| Compound | Symmetry | System | Method | Density of states within about 0.2 eV of the Fermi level [states/eV per atom] | Spin polarisation near the Fermi level [%] | Largest spin moment on one atom [μB] |
|---|---|---|---|---|---|---|
| FePt2(001) slab | I4/mmm | 5.7 Å film | MS-B86bl | 0.694 | -24.97 | 3.244 |